Simulation summary

crystal & symmetry & theory & renormalised Coulomb pseudopotential (phonon energy 25 meV) \\
\hline
Ti3Ge & I-4 & a calculation of the electrons' pair interaction (RPA screening on LDA's bands, with Morel-Anderson retardation) & 0.12 \\